Calculated properties

C4H11NO2Se (Pmn2_1, No. 31) by DSH → theoretical smallest direct gap 8.310 eV
Si5C (Fmmm) by GGA-PBEsol → density of states within about 0.4 eV of the Fermi level 0.164 states/eV per atom
anti-Ruddlesden–Popper Ca4As2O (I4/mmm, No. 139), +0.75% equibiaxial strain in (100) by GGA-PBEsol → hole mass (harmonic mean over directions) 0.346 m_e, energy relative to the unstrained cell 1.010 meV/atom, mean in-plane stress, positive in tension 1.060 GPa
PbSn4CdSe6 (P2/m) by GGA-PBEsol → formation energy -0.5 eV/atom
ordered NaAuSe0.5S2.5 (C2, No. 5) by HSE → volume 26 Å³/atom
ScCl3 (Pmmn), on the lattice of YCl3 by DSH → theoretical band gap 6.2 eV
BaCd2Pd (Cmcm) by HSE (remark: doubtful: it includes the strain energy of another functional's geometry) → formation energy -0.5 eV/atom
GeAs4S7 (P-3m1) by HSE → theoretical band gap 0.9 eV
Au2AgSb (Pmmm, No. 47) by SevenNet-l3i5 (machine-learned potential) (remark: doubtful: it relaxed to a cell whose proportions differ from the given one's by over 8%) → elastic constant C11 92.36 GPa, elastic constant C12 87.88 GPa, elastic constant C13 49.40 GPa, elastic constant C33 132.1 GPa, elastic constant C44 -0.30 GPa
Ca2CrO3I (P4/nmm) by rVV10 → Poisson's ratio (Hill average) 0.254
Cu2HgZrS2Te2 (C2), -1.5% uniaxial strain along [001] by revPBE0 → theoretical smallest direct gap 1.845 eV
SnNi2Ba2 (C2/c, No. 15) by GGA-PBEsol (remark: without LO-TO splitting) → highest zone-center phonon 150 cm-1